DFT results

stannite Cu$_2$GeTe$_4$Zn, tantalum substituting for copper, on 1 of 8 sublattice sites by PBEsol -> calculated gap between filled and empty levels 0.000 eV
CsGaBiH (space group P3m1), neutral H interstitial, 36-atom cell by TM -> calculated gap between filled and empty levels 0.000 eV
Br$_4$InRbTl$_2$ (space group P2/m, No. 10), neutral thallium antisite on the bromine site (next to 1 In, 2 Rb and 3 Tl), supercell of 32 atoms by HSE06 -> calculated gap between filled and empty levels 0.153 eV
Ga$_4$NP$_3$ (space group R3m, No. 160), antimony substituting for phosphorus (site 2 of 3), on 1 of 12 sublattice sites by rMS-RPBEl -> calculated gap between filled and empty levels 0.000 eV
MgTe$_6$Zn$_5$ (space group P3m1, No. 156), gold substituting for zinc (site 2 of 5), on 1 of 15 sublattice sites by sX-LDA -> calculated gap between filled and empty levels 0.000 eV
L12 Pd$_3$Sn (space group Pm-3m, No. 221), hafnium substituting for palladium, on 1 of 24 sublattice sites by AM05 -> calculated gap between filled and empty levels 0.000 eV
hexagonal gallium(II) telluride, iron substituting for tellurium, on 1 of 16 sublattice sites by HSE06+D3(BJ) (remark: doubtful: the moment doesn't fit the electron count, so bands are partly filled on this k-mesh) -> calculated gap between filled and empty levels 0.000 eV, net spin moment of the cell 3.5 μB, largest spin moment on one atom 3.259 μB
AgAlO$_2$ (silver aluminum oxide) (space group P6$_3$/mmc, No. 194), germanium substituting for silver, on 1 of 8 sublattice sites by HSE06 -> calculated gap between filled and empty levels 0.000 eV
InGa3TeSe3 (space group P3m1), neutral In-on-Te antisite, 32-atom cell by r²SCAN+D3(BJ)-ATM (remark: doubtful: the moment doesn't fit the electron count, so bands are partly filled on this k-mesh) -> calculated gap between filled and empty levels 0.000 eV
InNaSeTe (space group Cc, No. 9), bismuth substituting for tellurium, on 1 of 8 sublattice sites by DD-r²SCANH -> calculated gap between filled and empty levels 1.742 eV, net spin moment of the cell 1 μB, largest spin moment on one atom 0.363 μB
Ge$_3$Si$_5$Sn$_4$ (space group Pm, No. 6), neutral germanium vacancy defect (site 2 of 3), supercell of 24 atoms by r²SCAN+SOC -> calculated gap between filled and empty levels 0.000 eV
LiBiO$_3$ (lithium bismuthate) (space group R3c, No. 161), hafnium substituting for bismuth, on 1 of 8 sublattice sites by PBE0 -> calculated gap between filled and empty levels 0.000 eV, net spin moment of the cell 1 μB, largest spin moment on one atom 0.222 μB
Ba$_2$Bi$_2$Cd (space group Cmc2$_1$, No. 36), neutral cadmium vacancy defect, supercell of 30 atoms by PBEsol+D3 -> calculated gap between filled and empty levels 0.000 eV
β-magnesium molybdate, palladium substituting for molybdenum (site 2 of 2), on 1 of 4 sublattice sites by BLYP -> calculated gap between filled and empty levels 0.526 eV
HgZnTe2 (space group C222), neutral Te interstitial, 24-atom cell by LDA (remark: doubtful: the cell may not be fully relaxed) -> calculated gap between filled and empty levels 0.000 eV
chalcopyrite ZGP (space group I-42d, No. 122), arsenic substituting for zinc, on 1 of 8 sublattice sites by rev-vdW-DF2+U -> calculated gap between filled and empty levels 0.000 eV
BBa$_4$O$_7$ (space group P1, No. 1), dopant pair: middle by LC-ωPBE -> calculated gap between filled and empty levels 4.969 eV
ordered Ge$_{0.75}$Si$_{0.25}$ (space group P2$_1$/m, No. 11), phosphorus substituting for germanium (site 1 of 3), on 1 of 48 sublattice sites by optPBE-vdW -> calculated gap between filled and empty levels 0.000 eV
ordered Ga$_{0.75}$Al$_{0.25}$P$_{0.5}$Sb$_{0.5}$ (space group Pmm2, No. 25) by LDA -> calculated gap between filled and empty levels 0.186 eV
LiNaPo (space group P4/nmm, No. 129), neutral polonium vacancy defect, supercell of 24 atoms by PBEsol+SOC -> calculated gap between filled and empty levels 0.109 eV
BrPb$_8$S$_9$Se$_2$Sn$_4$ (space group Cm, No. 8), short dopant–dopant distance by LDA -> calculated gap between filled and empty levels 0.000 eV
ordered Ta$_{0.5}$Nb$_{0.5}$P (space group C2, No. 5), titanium substituting for tantalum (site 2 of 2), x_Ti = 16.7% by rev-vdW-DF2 -> calculated gap between filled and empty levels 0.000 eV
BiHgPSr$_2$ (space group P2$_1$/m, No. 11), neutral bismuth vacancy defect, supercell of 30 atoms by HSE06 -> calculated gap between filled and empty levels 0.000 eV
AgCuSnTe$_4$Zn (space group I-4, No. 82), bismuth substituting for tin, on 1 of 4 sublattice sites by r2SCAN -> calculated gap between filled and empty levels 0.000 eV
α-sodium trioxovanadate(V), fluorine substituting for oxygen (2-fold site), on 1 of 24 sublattice sites by vdW-DF2 -> calculated gap between filled and empty levels 0.256 eV
As$_4$CdIn$_4$Se (space group R3m, No. 160) by PBEsol -> calculated gap between filled and empty levels 0.000 eV
Bi$_2$S$_2$Sb$_4$Te$_7$ (space group P3m1, No. 156) by rVV10 -> calculated gap between filled and empty levels 0.108 eV
C40 CrSi2 (space group P6222), Pt substituting for Si, 1 in 18 by DD-r²SCANH (remark: doubtful: the moment doesn't fit the electron count, so bands are partly filled on this k-mesh) -> calculated gap between filled and empty levels 0.000 eV, net spin moment of the cell 2.248 μB, largest spin moment on one atom 0.773 μB
AlIn$_2$PSb$_2$ (space group P3m1, No. 156), neutral antimony vacancy defect (site 1 of 4), supercell of 48 atoms by HISS (remark: doubtful: the moment doesn't fit the electron count, so bands are partly filled on this k-mesh) -> calculated gap between filled and empty levels 0.000 eV, net spin moment of the cell 0.501 μB, largest spin moment on one atom 0.047 μB
Ba2SrNBi (space group P4/mmm), neutral Sr-on-Ba antisite, 30-atom cell by PBEsol -> calculated gap between filled and empty levels 0.000 eV
F$_3$HgNa (space group R3c, No. 161), neutral sodium vacancy defect, supercell of 40 atoms by LDA -> calculated gap between filled and empty levels 0.000 eV
GeSi11 (space group Fmm2) by revTPSS -> calculated gap between filled and empty levels 0.193 eV